Within ωB97X-D3(BJ), gaseous PO2(OH) (name: hydroxodioxophosphorus) is found to have a shortest center-to-ligand P-O distance of 1.448 Å, a largest P–O separation between centre and ligand of 1.576 Å, a narrowest O–P–O angle of 113 deg and a maximum bond angle θ(O-P-O) of 134 deg.

Within ωB97X-D3(BJ), gaseous P(OEt)3 (name: triethoxyphosphine) is found to have a shortest center-to-ligand P-O distance of 1.611 Å, a largest P–O separation between centre and ligand of 1.643 Å, a narrowest O–P–O angle of 97 deg and a maximum bond angle θ(O-P-O) of 104 deg.

gaseous PO2(OH)⁻ (doublet, anion of: hydroxodioxophosphorus) was studied in ωB97X-D3(BJ), where its shortest center-to-ligand P-O distance equals 1.497 Å, its largest P–O separation between centre and ligand equals 1.679 Å, its narrowest O–P–O angle equals 106 deg and its maximum bond angle θ(O-P-O) equals 125 deg.

gaseous PO(OH)2⁻ (singlet, anion of: dihydroxooxophosphorus) was studied in ωB97X-D3(BJ), where its shortest center-to-ligand P-O distance equals 1.525 Å, its largest P–O separation between centre and ligand equals 1.702 Å, its narrowest O–P–O angle equals 99 deg and its maximum bond angle θ(O-P-O) equals 103 deg.